Nb₆Mo₄CoRu (I4/mmm)
functional: PET-OMat-S (machine-learned potential)
E_f: -0.11 eV per atom

Ca₂IrRhN₂ (Pmmm)
functional: PBEsol
E_f: -0.67 eV per atom

KBa₂ReO₆ (Fm3̄m)
functional: r2SCAN
E_f: -2.40 eV per atom

W₂MoC₂Si (Cm)
functional: PBEsol
E_f: 0.07 eV per atom

W₅TaN₆ (P3m1)
functional: LDA
E_f: -0.72 eV per atom

YHSe₂ (Pmn2₁)
functional: rVV10
E_f: -1.15 eV per atom

Ti₄AlSn (C2/m)
functional: PBEsol
E_f: -0.32 eV per atom

Sc₆Au₄AlIn (I4/mmm)
functional: r2SCAN
E_f: -0.75 eV per atom

Ag₂Sn₃ (P3̄m1)
functional: AM05
E_f: 0.05 eV per atom

Ba₂SrSc (P4mm)
functional: HSE06
remark: doubtful: it includes the strain energy of another functional's geometry
E_f: 0.24 eV per atom

Sn2PbZnSeTe3 (Amm2)
functional: PET-MAD-S 1.6 (machine-learned potential)
E_f: -0.38 eV per atom

MoCu₃ (Pmmn)
functional: PBEsol
E_f: 0.33 eV per atom